DFT results

Zr$_{3}$AlN (Cmcm), Hf on the Zr site (14-fold site), 16.7% Hf / r²SCAN+SOC / density of states within about 0.4 eV of the Fermi level 0.533 states/eV per atom
AgCuZn$_{2}$ (I-4m2), neutral Ag-on-Zn antisite defect (site 1 of 2), 36-atom cell / HISS / density of states within about 0.4 eV of the Fermi level 0.192 states/eV per atom
Mg$_{2}$MnAu$_{9}$ (P4/mmm), neutral Mg-on-Au antisite defect (site 1 of 4), 24-atom cell / PBEsol (remark: doubtful) / density of states within about 0.4 eV of the Fermi level 0.361 states/eV per atom
ZrTiAs2 (R3m), neutral Zr-on-As antisite (6-fold site), 28-atom cell / PBEsol / density of states within about 0.4 eV of the Fermi level 0.559 states/eV per atom
YbRu$_{2}$Ge$_{2}$ (I4/mmm) / MGGAC / density of states within about 0.4 eV of the Fermi level 0.503 states/eV per atom
MgCu2 (P63/mmc), neutral Mg vacancy, 36-atom cell / HSE06 / density of states within about 0.4 eV of the Fermi level 0.300 states/eV per atom
ε-dititanium nitride / optB88-vdW / density of states within about 0.4 eV of the Fermi level 0.535 states/eV per atom
TaNb$_{5}$V$_{2}$C$_{4}$ (Pm) / r2SCAN / density of states within about 0.4 eV of the Fermi level 0.425 states/eV per atom
ScNiNO (Pmmm), neutral O vacancy, 32-atom cell / PBEsol / density of states within about 0.4 eV of the Fermi level 0.413 states/eV per atom / net spin moment of the cell 0.001 μB / largest spin moment on one atom 1.096 μB
dimolybdenum carbide (Mo$_{2}$C) (Pbcn), Si on the C site, 1 in 8 / BLYP / density of states within about 0.4 eV of the Fermi level 0.630 states/eV per atom
Mn$_{2}$Co$_{3}$Ga (P-3m1) / HSE06 / density of states within about 0.4 eV of the Fermi level 0.351 states/eV per atom / spin polarisation near the Fermi level -21.12 % / largest spin moment on one atom 3.580 μB
In$_{5}$Ga$_{2}$Te$_{5}$Se$_{2}$ (P1), neutral In monovacancy (site 2 of 5), 42-atom cell / SOGGA / density of states within about 0.4 eV of the Fermi level 0.367 states/eV per atom